Simulation summary

At the r²SCAN level, the calcium cobalt oxide CaCoO3 [Fdd2] shows a theoretical density of 4.18 g cm⁻³, a formation energy ΔE_cp relative to the most competing phases of 193 meV/atom and an atomisation energy per atom of 4.90 eV per atom.

According to r²SCAN, hexagonal Mn5Si3 [P63/mcm] has a theoretical density of 5.89 g cm⁻³, an atomisation energy per atom of 4.15 eV per atom and an electronic DOS g(E_F) of 0.35 per eV per atom. Experimentally, it has a density of 6.02 g/cm³ (X-ray).